1. Pd5Zn (P-62m): PET-MAD-S 1.6 (machine-learned potential) K_0 164 GPa
2. ScMn2Si2 (I4/mmm, No. 139): HISS (remark: doubtful; without LO-TO splitting) highest phonon wavenumber at q = 0 (without LO–TO splitting) 509 cm⁻¹
3. orthorhombic LaYO3 (Pnma), at 3 GPa: DFT-LDA computed energy band gap 4.67 eV
4. Sr2AuAs (Fm-3m, No. 225): HSE computed minimum direct band gap 1.085 eV